Calculated properties

We ran rev-vdW-DF2 on MgGe2TiTe5 [No. 156] (+0.75% shear strain between [1-100] and [0001]) and found that its density of states within about 0.2 eV of the Fermi level is 0.411 states/eV per atom, its spin polarisation near the Fermi level is 31.86 %, its largest spin moment on one atom is 0.246 μB, its energy relative to the unstrained cell is 0.036 meV/atom and its shear stress is 0.061 GPa.